Computed values

Task: estimate the r2SCAN+rVV10 result for O-deficient, Mg-doped monoclinic Hf0.5Zr0.5O2 (P21/c), 3.12% of cation sites holding Mg and 1.56% of O sites empty for charge neutrality (clamped to the polar phase's (111) plane at -2% biaxial strain, in its own lowest orientation, one quasi-random Zr16Hf15MgO63 cell) (remark: the monoclinic phase is strongly distorted).
Answer: Z*(Mg), mean 2.25 e, Z*(Hf), mean 5.17 e, Z*(Zr), mean 5.26 e and Z*(O), mean -2.60 e

Q: What does r2SCAN+rVV10 give for tetragonal P42/nmc ZrO2 with Mg substituting 6.25% of the cation sites and charge-compensating vacancies on 3.12% of the O sites (clamped to the polar phase's (001) plane at -2% biaxial strain, in its own lowest orientation, one quasi-random Zr30Mg2O62 cell)?
A: The Z*(Mg), mean is 2.27 e, the Z*(Zr), mean is 5.36 e and the Z*(O), mean is -2.67 e.

Task: estimate the r2SCAN+rVV10 result for tetragonal P42/nmc Hf0.5Zr0.5O2 with Mg substituting 9.38% of the cation sites and charge-compensating vacancies on 4.69% of the O sites (stress-free, one quasi-random Zr15Hf14Mg3O61 cell).
Answer: Z*(Mg), mean 2.29 e, Z*(Hf), mean 5.15 e, Z*(Zr), mean 5.27 e and Z*(O), mean -2.59 e

Q: What does r2SCAN+rVV10 give for wurtzite Al0.75Sc0.25N with Mg on 4.17% of the cation sites and Si on 4.17% of the cation sites (stress-free, one quasi-random Al32Sc12Si2Mg2N48 cell)?
A: The mean in-plane Born effective charge of Mg (plane normal to c) is 1.86 e, the mean Born dynamical charge of Mg along [0001] or [001] (c axis) is 1.95 e, the mean in-plane Born effective charge of N (plane normal to c) is -2.70 e and the mean Born dynamical charge of N along [0001] or [001] (c axis) is -2.86 e.